DFT results

When hexagonal BiSbTe4 (P-6m2) is calculated with PBE+D3(BJ), the formation energy is 0.04 eV per atom. When M'-type TaYO4 (under uniaxial strain of +2% in the [010] direction) is calculated with PET-OMat-S (machine-learned potential), the energy relative to the unstrained cell is 1.424 meV/atom and the uniaxial stress, positive in tension is 1.664 GPa. When trigonal YLuO3 (P3m1) (under uniaxial strain of +0.5% in the [11-20] direction) is calculated with DFT-PBEsol, the volume is 12.9 Å³ per atom. When tetragonal PbZnPdRu (P4mm) (ε_biax = -1.6% in the (001) plane) is calculated with PET-MAD-S 1.6 (machine-learned potential), the energy relative to the unstrained cell is 4.932 meV/atom and the mean in-plane stress, positive in tension is -2.865 GPa. We ran RPBE on hexagonal Hg3AsSe4I (P6_3mc) (pressurized to 4.5 GPa) and found that its hole mass (harmonic mean over directions) is 0.779 m_e. When tetragonal AlNaH4 (I4_1/a) (-4.5% biaxial strain parallel to (001), zero out-of-plane strain) is calculated with DFT-PBE, the energy relative to the unstrained cell is 9.519 meV/atom and the mean in-plane stress, positive in tension is -3.048 GPa. We ran PET-OMAD-S (machine-learned potential) on trigonal CdZn2Sn3S3Se3 (P31m) and found that its formation energy is -0.40 eV per atom. When In2F (P-3m1) is calculated with SevenNet-0 (machine-learned potential), the formation energy is -0.96 eV per atom. We ran DFT-PBEsol on trigonal In7Cu3Ni4 (P3m1) (pressurized to 20 GPa) (remark: doubtful) and found that its density of states within about 0.4 eV of the Fermi level is 0.718 states/eV per atom. We ran PET-MAD-S 1.6 (machine-learned potential) on monoclinic Ga2InAs3 (Cm) and found that its energy relative to the Pm order with 50% unlike pairs is 6.460 meV/atom. We ran DFT-PBEsol on orthorhombic ReW3 (Immm) (under uniaxial strain of +1.5% in the [001] direction) and found that its volume is 15.5 Å³ per atom. When monoclinic GeSiO4 (Cc) is calculated with DFT (LDA), the mean electron effective mass is 1.20 electron masses.